crystal & space group & system & method & remark & result \\
\hline
NH$_{2}$ adlayer on Al-terminated Al$_{3}$Ti(110) & - & 1.4 nm² cell & r²SCAN+rVV10//rev-vdW-DF2 & not checked against measurements; the surface itself rearranges & average formation energy per adsorbate with respect to NH$_{3}$ and H$_{2}$ gases, 8.6 adsorbates/nm² -0.83 eV; average formation energy per adsorbate with respect to NH$_{3}$ and H$_{2}$ gases, 10.0 adsorbates/nm² -0.79 eV; average formation energy per adsorbate with respect to NH$_{3}$ and H$_{2}$ gases, 11.4 adsorbates/nm² -0.76 eV \\
anti-aligned SnSe$_{2}$ bilayer in the AbC AcB registry & - & at -4% biaxial strain, sites lettered from the bottom, anions in capitals & HSE06-D3(BJ) on r²SCAN+rVV10 geometries & not checked against measurements & electrostatic potential of the top vacuum region relative to the bottom one 5.0 mV \\
α-cristobalite SiO$_{2}$(101) with a single-silanol density of 4.9 × 10^14 cm⁻² & - & etch step H(g) → H (on its neighbour O), with none of the surface's bonds parted (the first reaction of H• near the Si-O back bond of (*O)2(*S)SiF; S in place of one of the site's O neighbours), 1.63 nm² cell & HSE06-D3(BJ)//r²SCAN+rVV10 & this method missed its lab check on barriers; another bond may react more easily; semilocal DFT tends to lower or remove radicals' barriers & ΔE‡ relative to the adsorbed state 1.63 eV; E$_{TS}$ relative to the separated reactants 1.60 eV; reverse barrier 0.78 eV; effective barrier, defined as the largest rise from any state to a later state 1.63 eV \\
ruthenium ad-atom on a single freestanding sheet of 2H-phase WS$_{2}$ & - & - & rev-vdW-DF2 & such values missed their lab check & trap level E$_{t}$ − E$_{v}$ (0/+1) 0.27 eV; trap depth E$_{c}$ − E$_{t}$ (0/+1) 1.59 eV; (+1/0) transition level referenced to vacuum -5.66 eV; trap level E$_{t}$ − E$_{v}$ (-1/0) 1.48 eV; trap depth E$_{c}$ − E$_{t}$ (-1/0) 0.39 eV; (0/-1) transition level referenced to vacuum -4.45 eV \\
tetragonal (P42/nmc) ZrO$_{2}$ co-doped with Gd on 12.5% and Ti on 6.25% of the cation sites, with compensating vacancies on 3.12% of the O sites & - & stress-free, one quasi-random Zr26Gd4Ti2O62 cell & LDA & not checked against measurements; the cell is held, and may deform if free & ⟨ε$_{∞}$⟩ 5.52 \\
decomposition of adsorbed CHNCH to adsorbed HCN and adsorbed CH on Al/Co-terminated CoAl(110) & - & - & rev-vdW-DF2 & not checked against measurements & reaction energy relative to isolated adsorbed species, without coadsorbate interactions -1.31 eV \\
GaH$_{2}$⁺ formation from gas-phase GaH$_{2}$Br (e⁻ + GaH$_{2}$Br → GaH$_{2}$⁺ + Br + 2e⁻) & - & - & PBE0-D3(BJ)//ωB97X-D3(BJ) & not checked against measurements & thermochemical reaction threshold ΔE(0 K) 10.99 eV \\
InGaZnO4 & P2/m & N on O's site next to a vacancy of O, Ga and Zn ordered in rows, charge 0, spin 1/2, on the O site with 2 Ga and 2 Zn at a mean 1.99 Å and the O site with 2 Ga and 2 Zn at a mean 2.03 Å, about C1 symmetry, nucleus: O with 2 Ga at 1.88 to 2.07 Å and 2 Zn at 2.02 to 2.04 Å, 2.07 Å from the atom with the most spin & HSE06 & this charge is never the stable one & ¹⁷O isotropic hyperfine coupling constant -61.1 MHz; axial component of the ¹⁷O hyperfine tensor, (A∥ − A$_{iso}$)/2 -9.19 MHz; electric quadrupole interaction constant eQV_zz/h of O-17 1.87 MHz; asymmetry of the EFG tensor 0.86; spin density integrated over the atom's Voronoi cell 0.064 electrons; integrated s spin density inside the atomic PAW sphere 0.007 electrons \\
Si-I & - & tin-carbon pair ($\mathrm{Sn_{Si}}$–$\mathrm{C_{i}}$), charge +1, spin 1/2, about Cs symmetry, nucleus: Sn with 4 Si at 2.55 to 2.70 Å, part of the defect, 3.88 Å from the atom with the most spin & DD-PBE0 on HSE06 geometries & sensitive to the k-mesh; the isotropic part lacks core polarization & Fermi contact term of the ¹¹⁹Sn hyperfine interaction 12.2 MHz; anisotropic ¹¹⁹Sn hyperfine coupling constant b (A∥ = a + 2b) -1.16 MHz \\
short-circuited WN/wz-GaN/WN heterostructure (W-terminated electrodes, all layers (0001)-oriented) & - & 8 cation planes thick, NiAs-type WN strained to fit the film, single domain & r²SCAN+rVV10 & not checked against measurements; an interface reacted; carriers spilled into the film in r2SCAN+rVV10, so barriers and fields reflect a pinned band edge, not the interface & out-of-plane electric field in the film (negative when opposite to the polarization) 3.6 MV/cm \\
gaseous SiCl(SMe2) & - & name: chloro(dimethyl sulfide)silicon & ωB97M-V//ωB97X-D3(BJ) & not checked against measurements; a ground state's spin is unsure & adiabatic electron affinity (EA_a) 0.64 eV \\
4H-SiC & P63mc & Be on Si's site, 4H polytype, hexagonal (h) Si site, charge -2, no free-carrier scattering, 1e20 defects/cm³ & HSE06 (partly with r²SCAN force constants) + T-matrix and Boltzmann transport & the same calculation in r2SCAN missed its lab check on dopants that give free carriers; the defect's scattering is probably a little low; the change in the bonds probably reaches beyond the atoms calculated & average phonon-defect scattering rate at 2 THz 0.055 ns⁻¹; average phonon-defect scattering rate at 3 THz 0.27 ns⁻¹; average phonon-defect scattering rate at 4 THz 0.80 ns⁻¹; average phonon-defect scattering rate at 6 THz 4.1 ns⁻¹; average phonon-defect scattering rate at 8 THz 20 ns⁻¹; average phonon-defect scattering rate at 12 THz 77 ns⁻¹ \\